First-principles data

Formula  Case  Theory  Remark  Result
m-zirconium(IV) oxide  substitutional silicon on the zirconium site, charge -1, spin 1/2, about C1 symmetry, nucleus: Zr with 7 O at 2.04 to 2.28 Å, 3.46 Å from the atom with the most spin  r2SCAN on HSE06 geometries  -  ⁹¹Zr quadrupole coupling constant CQ -18.3 MHz; spin-up minus spin-down electron count in the atom's Voronoi cell 0.013 electrons
N dopant at the O site of amorphous Ga-Zn-O with cation ratio Ga:Zn = 1:5  at an O site originally bonded to Zn at 1.82 Å, Zn at 2.05 Å, Zn at 2.12 Å, Zn at 2.18 Å  r2SCAN  a learned potential made the glass; not checked against measurements, and a related check on crystals missed; a single hole may be bound too weakly; one site in one model; the holes would rather be in the valence band  effective correlation energy U 0.74 eV